Within rev-vdW-DF2, the band of the O-H stretch of hydrogen-bonded OH bonded to two Hf (the higher in wavenumber of 2 such; one mode per cell) at the reacting site after the step O-H* + SiCl4 → O-SiCl3* + HCl on hydroxylated (1̄11)-oriented monoclinic HfO₂ surface with 2.3 × 10¹⁴ terminal and 2.3 × 10¹⁴ bridging OH per cm² (cell area 1.3 nm²) (remark: such values missed their lab check in r2SCAN+rVV10; the product may have lower forms) is found to have a band position (harmonic approximation) of 3257 cm⁻¹.
The band of the bend of NH bonded to Hf and N (mixed with the twist of NH2 bonded to Hf and N; one mode per cell) at the reacting site after the step N-HfCl3* + N2H4 → N-HfCl2(NHNH2)* + HCl (earlier: HfCl4 binds at N-H and loses Cl as HCl) on β-Si₃N₄(0001) with surface densities of 6.0 nm⁻² for NH₂ and 6.0 nm⁻² for NH (cell area 1.5 nm²) was studied in r²SCAN+rVV10 (remark: such values missed their lab check in r2SCAN+rVV10; the product may have lower forms), where its band position (harmonic approximation) equals 1374 cm⁻¹ and its harmonic band position after H → D exchange equals 1043 cm⁻¹.
Within r²SCAN+rVV10, the band of the Si-O stretch of O bonded to Ga and Si (mixed with the Ga-O stretch of O bonded to Ga and Si; one mode per cell) at the reacting site before the step O-SiH2(NHtBu)* + H2O → O-SiH2(OH)* + tBuNH2 (earlier: SiH2(NHtBu)2 binds at O-H and loses NHtBu as tBuNH2) on a-InGaZnO₄ (6.9 OH/nm²) (cell area 1.2 nm²) (remark: such values missed their lab check in r2SCAN+rVV10; one small patch, and a learned potential made the glass) is found to have a band position (harmonic approximation) of 984 cm⁻¹ and a harmonic band position after H → D exchange of 981 cm⁻¹.
Within r²SCAN+rVV10, the band of the antisymmetric C-H stretch of CH3 bonded to In (4 modes per cell) at the reacting site after the step InMe3 → InMe2* + Me* on Ru(0001) with a (2×2) O adlayer at quarter-monolayer coverage in hcp hollows (cell area 1.0 nm²) (remark: such values missed their lab check in r2SCAN+rVV10; the product may have lower forms) is found to have an intensity-weighted mean harmonic frequency of 3135 cm⁻¹, a Morse-estimated fundamental ν01 of 3006 cm⁻¹ and a harmonic band position after H → D exchange of 2322 cm⁻¹.
Within DFT (PBEsol), the band of the Si-O stretch of OH bonded to Si (2 modes per cell) at the reacting site after the step Ge-O-H* + Hf(NMe2)4 → Ge-O-Hf(NMe2)3* + HNMe2 (earlier: GeCl4 binds at O-H and loses Cl as HCl, then H2O replaces the grafted group's Cl with OH, releasing HCl (three times)) on α-cristobalite SiO₂(101) surface with 4.9 single silanol groups per nm² (cell area 1.6 nm²) (remark: such values missed their lab check in r2SCAN+rVV10; the product may have lower forms) is found to have an intensity-weighted mean harmonic frequency of 934 cm⁻¹.
Within rev-vdW-DF2, the band of the bend of GeH bonded to Ge and two Si (the lower in wavenumber of 2 such; one mode per cell) at the reacting site after the step O-H* + MoO2Cl2 → O-MoO2Cl* + HCl on Si0.5Ge0.5(100), with OH on each dimer's Si and H on its Ge, on alternate sides of the row (1.2 nm² cell) (remark: one random arrangement of the alloy; the product may have lower forms) is found to have a band position (harmonic approximation) of 520 cm⁻¹.
Within rev-vdW-DF2, the band of the symmetric Mo-Si stretch of SiH bonded to four Mo (one mode per cell) at the reacting site after the step SiH2* → SiH* + H* (earlier: SiH4 dissociates at its bond to H, then the fragment gives H to the face) on bare Mo(110) (1.1 nm² cell) (remark: such values missed their lab check in r2SCAN+rVV10; the product may have lower forms) is found to have a band position (harmonic approximation) of 387 cm⁻¹.
The band of the torsion of CH3 bonded to N (one mode per cell) at the reacting site after the step SiMe3(NMe2) → SiMe3* + NMe2* on clean GaAs(110) (cell area 1.4 nm²) was studied in DFT (PBEsol) (remark: the product may have lower forms), where its band position (harmonic approximation) equals 288 cm⁻¹.